Simulation summary

RuSi (Pm-3m), in hydrostatic tension by RPBE (remark: not checked against measurements; in r2SCAN an instability sets in before the peak) → ideal hydrostatic tensile strength (first peak of the true stress) 36.4 GPa, engineering mean linear strain at the peak stress 14 %